Calculated properties

With LDA, we obtain for WMo2Ge6 [Fmmm] (remark: doubtful: it includes the strain energy of another functional's geometry) a formation enthalpy of -0.2 eV atom⁻¹.
With PBEsol, we obtain for Ti2FeCoSb2 [R3m] a formation enthalpy of -0.6 eV atom⁻¹.
Calculations on Ti₄C₃Ge MAX phase with PBEsol yield a formation enthalpy of -0.9 eV atom⁻¹.
Calculations on Ag₂Ga₂SO₃ [C2] with optPBE-vdW (remark: doubtful: it includes the strain energy of another functional's geometry) yield a formation enthalpy of -1.1 eV atom⁻¹.
With PBEsol, we obtain for Ir3SeSTe4 [Cm] a formation enthalpy of -0.3 eV atom⁻¹.
With MS2, we obtain for AcHO₂ [P2₁] (remark: doubtful: it includes the strain energy of another functional's geometry) a formation enthalpy of -2.6 eV atom⁻¹.
Calculations on BaZn₂AsSb [P4/nmm] with r²SCAN+SOC (remark: doubtful: it includes the strain energy of another functional's geometry) yield a formation enthalpy of -0.6 eV atom⁻¹.
With vdW-DF-C09, we obtain for MgCdHg3O5 [Cm] (remark: doubtful: it includes the strain energy of another functional's geometry) a formation enthalpy of -1.3 eV atom⁻¹.
Calculations on CaPd12Sn3 [P4/mmm] with PBEsol yield a formation enthalpy of -0.5 eV atom⁻¹.
With r²SCAN+rVV10, we obtain for a 2D form of TlCuS [P4/nmm] (1-layer) a formation enthalpy of -0.3 eV atom⁻¹.
With SevenNet-0 (machine-learned potential), we obtain for YHfTiRh₃ [I4/mmm] a formation enthalpy of -0.9 eV atom⁻¹.
With LDA, we obtain for MgAg8In2 [C2/m] (remark: doubtful: it includes the strain energy of another functional's geometry) a formation enthalpy of -0.1 eV atom⁻¹.